First-principles data

- OsSbS (P2_1/c): DFT (r2SCAN) wavenumber of the lowest-lying optical phonon at the Brillouin zone centre (negative if imaginary) 109.5 1/cm, average lattice thermal conductivity at 300 K 28.24 W/mK, average κ_L at 300 K (isotopically pure) 29.16 W/mK
- ScAlN2 (scandium aluminum nitride) (P4/mmm): DFT (PBEsol) wavenumber of the lowest-lying optical phonon at the Brillouin zone centre (negative if imaginary) 183.2 1/cm
- In3AlAs4 (Pmm2): DFT-LDA wavenumber of the lowest-lying optical phonon at the Brillouin zone centre (negative if imaginary) 48.70 1/cm
- intermetallic NiAu4Li (P4/mmm): hybrid DFT (HSE06) wavenumber of the lowest-lying optical phonon at the Brillouin zone centre (negative if imaginary) 41.94 1/cm